{"compound": "amorphous In2O3", "system": "In atom (bonded to 6 O at 2.08 to 2.39 Å), non-defective cell, melt-quench realization 5", "method": "HSE06 on r2SCAN geometries", "remark": "such values missed their lab check, which had only other elements; a learned potential made the glass", "indium-115 quadrupolar coupling C_Q [MHz]": 112}
{"compound": "Ge(110), with one H on each top Ge atom", "system": "etch step Br2(g) → Br (on a further Ge and a further Ge) + Br (on a further H), with the surface's Ge-Ge and Ge-H parted, which frees HBr (the first reaction of Br2 near the Ge-Ge back bond of (*Ge)(*GeH)2GeH), 1.36 nm² cell", "method": "r2SCAN+rVV10", "ZPE correction to the activation energy from the adsorbed state [eV]": 0.00, "ZPE correction to the transition-state energy relative to the separated reactants [eV]": 0.01, "zero-point vibrational energy (ZPVE) correction to the pre-reaction adsorption energy [eV]": 0.01, "ZPE correction to ΔE_rxn (product relative to separated reactants) [eV]": 0.02}
{"compound": "wurtzite GaN", "space_group": "P63mc", "system": "Ir on Ga's site, in its lowest form at each charge", "method": "HSE06", "remark": "not checked against measurements", "charge-state transition level (+2/+1) referenced to the VBM [eV]": 1.37, "d(E_T − E_V)/dp, +2/+1 level [meV/GPa]": -7, "d[E_C − ε(+2/+1)]/dP [meV/GPa]": 45}
{"compound": "bare Mo(110)", "system": "surface Mo atom (bonded to 10 Mo, and to F and S of the adsorbate; level with the adsorbate-free surface's top heavy atom; one of 3 alike) beside reacted SF4 (split into S (on Mo) and 4 × F (on Mo)), coverage 0.89 per nm²", "method": "r2SCAN ΔSCF on r2SCAN+rVV10 geometries", "remark": "its lab check passed, but had no case like this; other products may be lower", "Mo 3d5/2 BE (vs. E_F, one-point calibration to experiment) [eV]": 227.92, "Mo 3d5/2 BE shift from the substrate signal [eV]": 0.02, "initial-state term of ΔE_B(Mo 3d5/2) relative to the substrate line [eV]": 0.17, "Mo 3d5/2 final-state shift vs. the substrate line [eV]": -0.15}
{"compound": "amorphous In-Ga-Zn oxide (In:Ga:Zn = 1:1:4)", "system": "O atom (bonded to 2 Ga and 1 Zn; 2.97 Å from the defect) at an O vacancy with one H 2.1 Å away (charge -1; as H on metal; the missing O was bonded to 1 Ga and 2 Zn; the metals nearest to the vacant site are Ga at 1.5 Å, Zn at 1.6 Å, Zn at 1.9 Å, Ga at 3.3 Å and Zn at 3.4 Å)", "method": "HSE06 on r2SCAN geometries", "remark": "such values missed their lab check; a learned potential made the glass; it may ionize in a larger cell; metals trap two of the electrons, and in HSE06 such forms are almost never as stable as charge +1", "¹⁷O QCC (C_Q) [MHz]": 4.75}
{"compound": "the reaction RhCl(CO)2* → RhCl(CO)* + CO* on Rh(211) precovered with 11.2 H per nm²", "system": "1.07 nm² cell", "method": "rev-vdW-DF2", "remark": "this method missed its lab check on clean surfaces' barriers; the barrier may be too high, as the path starts above the reactants' lowest state", "activation barrier relative to the adsorbed reactant [eV]": 0.30, "coverage-induced shift of the transition-state energy from its clean-surface value, both relative to the gas phase [eV]": 0.86}
{"compound": "bare α-quartz SiO2(0001), closed by siloxane bridges", "system": "gain peak (mostly the antisymmetric deformation of CH3 bonded to Si) in the infrared difference spectrum (after less before, reacting groups only, field normal to the surface, 20 cm-1 line width) of the step SiMe3(NMe2) → SiMe3* + NMe2*, in-plane cell area of 1.4 nm²", "method": "r2SCAN+rVV10", "remark": "not checked against measurements; the product may have lower forms", "ΔI_IR gained per cell (equal-height single line) [km/mol]": 7.3}
{"compound": "4H-SiC", "system": "V_C–Ge_Si complex, lowest formation energy configuration for each q", "method": "r2SCAN", "remark": "not checked against measurements", "relaxation volume ΔV_rel of the 0 charge state [Å^3]": 0.8, "strain derivative of the formation energy in charge state 0 under tensile biaxial strain in the (001) plane [meV/%]": -1, "minimum ∂E_form/∂ε over orientations, uniaxial tension along [100] with lateral relaxation, charge state 0 [meV/%]": -54, "maximum ∂E_form/∂ε over orientations, uniaxial tension along [100] with lateral relaxation, charge state 0 [meV/%]": 106}
{"compound": "fluorinated m-HfO2(-111) at a coverage of 18.3 F atoms nm⁻²", "system": "C atom (bonded to 3 H, and to Hf of the surface) of intact adsorbed InMe3, surface coverage 0.76 nm⁻²", "method": "HSE06 ΔSCF on r2SCAN+rVV10 geometries", "remark": "its lab check passed, but had no case like this; the surface is metastable, as it has a lower form; partly dissociated, with a bond stretched by over 18%; at best metastable, as a reacted form is lower; a bond of the surface opens", "C 1s core ionization energy (relative to the vacuum level of the surface with no adsorbate, calibrated using one experimental peak) [eV]": 290.06}
{"compound": "surface reaction IrCl_ad → Ir_ad + Cl_ad on N/Ir(111) (N precoverage 3.9 atoms nm⁻²)", "system": "in-plane cell area 1.03 nm²", "method": "rev-vdW-DF2", "Ir-Cl bond length in the transition state (breaking bond) [Å]": 3.94, "imaginary frequency of the transition state (magnitude, rigid slab) [cm⁻¹]": 63, "Q_ads^TS (Bader, net) [e]": -0.38, "zero-point vibrational energy correction to the forward reaction barrier [eV]": -0.02}
{"compound": "beta-Si3N4", "system": "Si_N–Si_N complex, charge -1, spin 1/2, on the N site with 3 Si at a mean 1.73 Å and the N site with 3 Si at a mean 1.73 Å, about C1 symmetry, nucleus: Si with 4 Si at 2.17 to 2.25 Å, part of the defect, 2.17 Å from the atom with the most spin", "method": "HSE06", "remark": "this charge is never the stable one; the isotropic part lacks core polarization", "smallest-magnitude principal value of the ²⁹Si hyperfine tensor [MHz]": -5.99, "²⁹Si principal hyperfine coupling constant (intermediate in magnitude) [MHz]": -8.10, "largest-magnitude principal component of A(²⁹Si) [MHz]": -13.1}
{"compound": "Mg-Ta codoped zincblende GaN with 16.7% and 8.33% of the cations replaced, respectively", "system": "zero external stress, random alloy modelled by one Ga36Mg8Ta4N48 SQS", "method": "r2SCAN+rVV10", "Bader charge of Ga (average) [e]": 1.64, "Bader charge of Ta (average) [e]": 2.48, "Bader charge of Mg (average) [e]": 1.69, "Bader charge of N (average) [e]": -1.71}
{"compound": "bare AlN(10-10)", "system": "surface Al atom (bonded to 3 N, and to Cl of the adsorbate; level with the adsorbate-free surface's top heavy atom; Al-N 1.78 to 1.90 Å, Al-adsorbate Cl 2.29 Å; one of 2 alike) beside intact adsorbed TaCl5, coverage 1.08 per nm²", "method": "HSE06 ΔSCF on r2SCAN+rVV10 geometries", "remark": "its lab check passed, but had no case like this; partly dissociated, with a bond stretched by over 18%; its calibration, in a metal, may not carry over; at best metastable, as a reacted form is lower", "Al 2p3/2 core ionization energy (relative to the vacuum level of the surface with no adsorbate, calibrated using one experimental peak) [eV]": 77.80}
{"compound": "In-Ga-O in the amorphous phase (In:Ga at. ratio 3:1)", "system": "In atom (bonded to 5 O; 3.80 Å from the defect) at an O vacancy holding two H (charge 0; as two H on metals; the missing O was bonded to 4 In; nearest metals In at 2.2 Å, In at 2.2 Å, In at 2.2 Å, In at 2.4 Å and In at 3.7 Å)", "method": "HSE06 on r2SCAN geometries", "remark": "such values missed their lab check, which had only other elements; a learned potential made the glass", "indium-115 quadrupolar coupling C_Q [MHz]": 292}
{"compound": "Pca2_1 Hf0.5Zr0.5O2(111) ferroelectric capacitor with Pt(111) electrodes under short-circuit boundary conditions", "system": "6 cation planes thick, ordered alloy, fcc Pt strained to fit the film, abrupt single-domain model, polarization counted from cubic fluorite, with Ta in place of all the outermost cations and 1/2 O added for each outermost cation at its top interface, polarized away from the top interface, at the interface that the polarization points toward", "method": "r2SCAN+rVV10", "remark": "not checked against measurements; an electrode reconstructed", "areal density of contacts between zirconium in the film and platinum in the electrode [per nm²]": 13.3, "shortest contact distance between film Zr and electrode Pt atoms [Å]": 2.85, "average length of interfacial contacts between Zr atoms of the film and Pt atoms of the electrode [Å]": 3.24}
{"compound": "a single Ti adatom at a close-packed step of Al(100)", "method": "r2SCAN+rVV10", "remark": "the adatom is metastable, as it's lower once it enters or rearranges the surface", "E(step foot) − E(terrace) [eV]": -0.562}
{"compound": "single Co adatom on TiN(111), with a full layer of O in the places of the next N, and H on one O in three", "system": "no chemical reaction with the support", "method": "RPBE", "remark": "the same calculation in r2SCAN+rVV10 missed its lab check; rests on an intact structure that is metastable against reacting with the surface; an idealized termination", "E_b = E_slab + E_atom − E_slab+atom [eV]": 1.06}
{"compound": "PtAl2", "space_group": "Fm-3m", "system": "Pd on Pt's site, rich limits set by the pure elements or spontaneous vacancies, ignoring other compounds", "method": "PBEsol on r2SCAN geometries", "remark": "not checked against measurements", "dissolution energy of Pd from bulk Pd (Pt-rich) [eV]": 0.77, "dissolution energy of Pd from bulk Pd (Al-rich) [eV]": -1.83}
{"compound": "oxygen vacancy (V_O) close to the interface between amorphous Y2O3 and amorphous SiO2", "system": "interface 1, depth 0.7 Å into a-Y2O3, CN(Si) = 1, CN(Y) = 3", "method": "TASK", "remark": "one site in one model; a nearby site is lower; a lower state of another sort isn't counted; the same calculation in HSE06 missed its lab check", "ε(+1/0) − E_VBM, a-Y2O3 [eV]": 1.87}
{"compound": "Rh(CH2CHCH2)(CO)2 + HBr → RhBr(CO)2 + CH3CHCH2 (gas-phase protonolysis)", "method": "transition-state theory with Eckart tunneling on ωB97M-V//ωB97X-D3(BJ)", "remark": "this method missed its lab check on rates", "log10 of the bimolecular rate constant in cm³/(molecule·s) at 100 °C (high-pressure limit)": -20.4, "log10 of the bimolecular rate constant in cm³/(molecule·s) at 200 °C (high-pressure limit)": -19.0, "log10 of the bimolecular rate constant in cm³/(molecule·s) at 300 °C (high-pressure limit)": -18.0, "log10 of the bimolecular rate constant in cm³/(molecule·s) at 400 °C (high-pressure limit)": -17.3}
{"compound": "reaction Si(SiH3)2(OH)-SiH3 + OH⁻ (Si-Si cleavage, aqueous, Si cluster model)", "system": "no further explicit waters, etchant at 1 mol/L, associative path", "method": "PBE0-D3(BJ)/SMD//B3LYP-D4", "remark": "this method missed its lab check; with so few waters the separated reactants lie too high, so the etchant seems too reactive", "free energy of the product complex with respect to the isolated reactants at 25 °C [kJ/mol]": -105.7}
{"compound": "Ga-Zn-O in the amorphous phase (Ga:Zn at. ratio 5:1)", "system": "O atom (bonded to 3 Ga; 3.99 Å from the defect) (the lower in coupling of 2 such) at interstitial H (charge +1; as a hydroxyl; nearest metals Ga at 2.3 Å, Ga at 2.4 Å, Ga at 2.5 Å, Ga at 2.6 Å and Ga at 3.4 Å)", "method": "r2SCAN", "remark": "such values missed their lab check; a learned potential made the glass; includes a lasting rearrangement of the glass", "¹⁷O QCC (C_Q) [MHz]": 4.83, "quadrupolar asymmetry parameter η_Q": 0.38}
{"compound": "In-Zn-O in the amorphous phase (In:Zn at. ratio 1:5)", "system": "Zn atom (bonded to 4 O; 3.75 Å from the defect) at interstitial H (charge +1; as a hydroxyl; nearest metals Zn at 2.4 Å, Zn at 2.4 Å, Zn at 2.6 Å, Zn at 2.6 Å and In at 2.7 Å)", "method": "r2SCAN", "remark": "not checked against measurements; a learned potential made the glass; without the cell's charged background, about 0.2 eV higher per unit of positive charge; with the core hole its sign may differ", "initial-state Zn 1s core-level binding energy shift relative to the Zn average in the defect-free film [eV]": -0.16, "initial-state Zn 1s core-level binding energy shift relative to the same atom in the defect-free structure [eV]": -0.01}
{"compound": "AlF3/α-AlF3(01-12) with one AlF3 unit added", "system": "ligand transfer F* + Zn(CH3)2 → CH3* + ZnF(CH3), which hands CH3 to the added Al atom (originally bonded to 5 F), surface area of 1.92 nm² per cell", "method": "rev-vdW-DF2//r2SCAN+rVV10", "remark": "not checked against measurements", "energy of the lowest-energy bound state located relative to the separated reactants [eV]": -1.46, "reaction energy from the most stable bound state found to the separated products [eV]": 2.06}